According to DFT-r2SCAN, N3 Nd3 Si1 (P2_1/m) (remark: 4f moments left out) has a net moment of 0.00 μB per atom.